Q: What does r2SCAN+rVV10 give for K3ScBi2 (Ibam)?
A: The volume per atom is 40.9 Å^3/atom.

Task: estimate the PET-OMATPES, in a cluster expansion on structures that the potential relaxed and DFT didn't result for Heusler Co2MnSi (pair: Co Mn).
Answer: anti-site defect concentration at T = 1000 K (MLIP-trained CE) 0.0 % and E_ord (MLIP-CE) 228 meV atom⁻¹

Task: estimate the DFT-PBE result for ZrBe2H (P-6m2).
Answer: ρ 4.47 g/cm3, E_hull (compound itself excluded from the hull) 68 meV atom⁻¹, cohesive energy of the solid 4.27 eV per atom and DOS(EF) 0.32 per eV per atom

Q: What does DFT (r2SCAN) give for KCuMnF6 (Pccm)?
A: The net magnetic moment μ is 0.00 Bohr magnetons per atom.

Task: estimate the r2SCAN+U+rVV10 result for Li5Lu3V2O10 (P-1).
Answer: volume per atom 10.5 Å^3/atom

Task: estimate the DFT (r2SCAN) result for LiNiF4 (I4_1md).
Answer: highest magnetic moment on any atom 0.90 μ_B, magnetization 0.19 T and E(lowest non-FM order) − E(FM) 5 meV per magnetic atom

Q: What does DFT (r2SCAN) give for CuAlSi2O6 (C2/c)?
A: The volume per atom is 10.0 Å^3/atom.

Q: What does DFT (r2SCAN) give for LuTaO4 (I4_1/amd)?
A: The ρ is 8.26 g/cm3 and the cohesive energy of the solid is 7.31 eV per atom.
Experiment gives LuTaO4 (phase not stated) a density of 9.75 g/cm³.